formula	system	functional	remark	nuclear quadrupole coupling constant C_Q of ¹⁷O [MHz]
glassy InGaZnO4	O atom (bonded to 2 In and 1 Ga at 1.92 to 2.12 Å), quenched sample no. 6, free of defects	HSE06 on r2SCAN geometries	such values missed their lab check; a learned potential made the glass	5.57